Computed values

A (10-11) slab of TaNiSi [R-3m, #166] (6.6 Å thick layer) was studied in HSE06, where its work function Φ equals 4.7 eV.
Within r2SCAN+D3(BJ), Ge$_{4}$TeS$_{3}$Se$_{4}$ [P1, #1] (remark: doubtful: it includes the strain energy of another functional's geometry) is found to have an E$_{f}$ of -0.3 eV atom⁻¹.
A neutral As interstitial in As [P-3m1] (36-atom cell, from the pure elements) was studied in optB88-vdW (remark: doubtful: it includes the strain energy of another functional's geometry), where its formation energy E$_{f}$ equals 2.3 eV.
A Cr dopant on a Cu site in 3R-LaCuO$_{2}$ (substituted fraction x = 1/8) was studied in mBEEF (remark: doubtful: it includes the strain energy of another functional's geometry), where its ΔE$_{sub}$ equals 0.0 eV.
A (100) slab of IrSiTe [P2$_{1}$/c, #14] (5.8 Å thick layer) was studied in HSEsol, where its conduction band minimum below the vacuum level equals 5.2 eV.
Within HSE06, the (10-10) surface of LaScPd2Ga2 [P-3m1] (15.4 Å film) (remark: doubtful: it includes the strain energy of another functional's geometry) is found to have a specific surface energy of 1.5 J m-2.
A (100) slab of Ir$_{8}$Rh [I4/mmm, #139] (16.2 Å thick layer) was studied in r²SCAN, where its specific surface energy equals 3.2 J m-2.
Within r2SCAN+SOC, a Ga dopant on a Si site (site 4 of 8) in Si$_{8}$CGe$_{7}$ [Pm, #6] (12.5% Ga-doped) is found to have a density of states within about 0.4 eV of the Fermi energy of 0.143 states/eV per atom.